Simulation summary

Formula	Symmetry	Case	Functional	Remark	Surface energy [J m⁻²]
orthorhombic Cu$_2$S$_2$SeSi (100)	Cmc2$_1$, No. 36	-	r2SCAN	-	0.30
Ga2Hf5N3	R-3m	(01-18) surface	r2SCAN	-	1.92
monoclinic Bi$_2$Pd$_3$S$_2$ (001)	C2/m, No. 12	-	r2SCAN+rVV10	-	0.51
CaNi4Sn2	I4/mcm	(101) surface, no spin	r2SCAN	-	1.35
orthorhombic Fe$_2$GeRh$_5$ (041)	Pbam, No. 55	-	r2SCAN	-	2.05
orthorhombic Ga$_3$IrMg$_2$ (100)	Cmcm, No. 63	-	r2SCAN	-	0.85
PbZrO4	P2/c	(100) surface	r2SCAN	-	1.37
cubic BPd$_3$Yb (110)	Pm$\bar{3}$m, No. 221	-	r2SCAN+rVV10	-	1.56
Cs2ZnSnTe4	I-42m	(110) surface	r2SCAN	-	0.15
Ta6CN2	P-31m	(11-21) surface	r2SCAN	-	2.72
tetragonal BiLa$_4$Pb$_2$ (100)	I$\bar{4}$2d, No. 122	-	r2SCAN+rVV10	-	0.95
cubic CdRh$_2$Zr (100)	Fm$\bar{3}$m, No. 225	-	r2SCAN	-	2.03
tetragonal B$_2$Ti$_3$ (211)	P4/mbm, No. 127	-	PBEsol	-	2.76
orthorhombic Ge$_7$La$_4$ (011)	C222$_1$, No. 20	-	r2SCAN	-	0.78
tetragonal BePt$_2$Ta (102)	P4/mmm, No. 123	-	r2SCAN	-	2.20
trigonal AlHSiSr (01$\bar{1}$2)	P3m1, No. 156	-	r2SCAN+rVV10	may be polar	1.10